Calculated properties

- rutile GeO2 (P4_2/mnm), Tc-on-Ge substitution (TcGe), charge 0, spin 3/2, about D2h symmetry, nucleus: Tc with 6 O at 1.97 to 1.98 Å, part of the defect and with the most spin: r2SCAN on HSE06 geometries (remark: transition-metal guests' couplings missed their lab check; the orbital term is left out, and may be large) ⁹⁹Tc Fermi contact coupling -324 MHz, technetium-99 anisotropic hyperfine coupling b (A∥ = a + 2b) -4.87 MHz
- bixbyite In2O3 (Ia-3), Tc-on-In substitution (TcIn), charge +2, spin 1, on the In site with 6 O at a mean 2.19 Å, about C2 symmetry, nucleus: Tc with 6 O at 1.90 to 2.13 Å, part of the defect and with the most spin: r2SCAN on HSE06 geometries (remark: transition-metal guests' couplings missed their lab check; the orbital term is left out, and may be large) ⁹⁹Tc Fermi contact coupling -302 MHz, technetium-99 anisotropic hyperfine coupling b (A∥ = a + 2b) 39.6 MHz
- tetragonal rutile SnO2, Tc-on-Sn substitution (TcSn), charge 0, spin 3/2, about D2h symmetry, nucleus: Tc with 6 O at 2.02 to 2.03 Å, part of the defect and with the most spin: r2SCAN on HSE06 geometries (remark: transition-metal guests' couplings missed their lab check; the orbital term is left out, and may be large) ⁹⁹Tc Fermi contact coupling -328 MHz, technetium-99 anisotropic hyperfine coupling b (A∥ = a + 2b) -4.98 MHz
- magnesium oxide (MgO), Tc-on-Mg substitution (TcMg), charge +1, spin 1, about D4h symmetry, nucleus: Tc with 6 O at 2.05 to 2.12 Å, part of the defect and with the most spin: DD-PBE0 on HSE06 geometries (remark: transition-metal guests' couplings missed their lab check; the orbital term is left out, and may be large) ⁹⁹Tc Fermi contact coupling -395 MHz, technetium-99 anisotropic hyperfine coupling b (A∥ = a + 2b) 70.9 MHz